Q: What does HSE06 hybrid DFT give for the Mg-Zn pair (Mg_Al–Zn_Al) in 2H-aluminum nitride (charge +1, spin 3/2, about C1 symmetry, nucleus: Zn with 4 N at 1.92 to 2.07 Å, part of the defect, 4.92 Å from the atom with the most spin) (remark: the ground state is unsure)?
A: The quadrupole coupling eQVzz/h of ⁶⁷Zn is -36.5 MHz, the field-gradient asymmetry η is 0.40, the net spin on the atom (in its Voronoi cell) is 0.100 electrons, the net s spin on the atom (in its PAW sphere) is -0.029 electrons, the net p spin on the atom (in its PAW sphere) is 0.050 electrons and the net d spin on the atom (in its PAW sphere) is 0.095 electrons.

Q: What does PBEsol on HSE06 geometries give for the Li-W pair (Li_Zn–W_In) in IGZO (P2/m, monoclinic) (Ga and Zn ordered in rows, charge 0, spin 1, on the In site with 6 O at a mean 2.19 Å, about C1 symmetry, nucleus: Zn with 4 O at 1.96 to 2.03 Å, 3.55 Å from the atom with the most spin) (remark: sensitive to the k-mesh)?
A: The quadrupole coupling eQVzz/h of ⁶⁷Zn is 6.79 MHz and the net spin on the atom (in its Voronoi cell) is 0.004 electrons.

Task: estimate the r2SCAN on HSE06 geometries result for the Bi-Zn pair (Bi_Si–Zn_Si) in diamond cubic silicon (Fd-3m, cubic) (charge 0, spin 1/2, about Cs symmetry, nucleus: Zn with 3 Si at 2.33 to 2.44 Å and 1 Bi at 2.66 Å, part of the defect, 2.44 Å from the atom with the most spin) (remark: probably depends on the cell's size).
Answer: quadrupole coupling eQVzz/h of ⁶⁷Zn -34.2 MHz and net spin on the atom (in its Voronoi cell) 0.094 electrons

Task: estimate the r2SCAN on HSE06 geometries result for the Ag-Al pair (Ag_Zn–Al_Zn) in wurtzite zinc oxide (P63mc, hexagonal) (charge +1, spin 1/2, about C1 symmetry, nucleus: Zn with 4 O at 1.96 to 1.98 Å, 3.15 Å from the atom with the most spin) (remark: the sign means little, as η is near 1).
Answer: quadrupole coupling eQVzz/h of ⁶⁷Zn -4.01 MHz